First-principles data

[RPBE ΔSCF on r²SCAN+rVV10 geometries] Mo(110), with half a layer of O in threefold hollows (2×1), C atom (in C2H5; bonded to 3 H and C) of reacted ZnEt2 (split into C2H5Zn (on Mo) and C2H5 (on Mo)), coverage 0.89 per nm² (remark: its lab check passed, but had no case like this; other products may be lower): carbon 1s electron binding energy below the Fermi level after calibration against a single experimental peak = 284.15 eV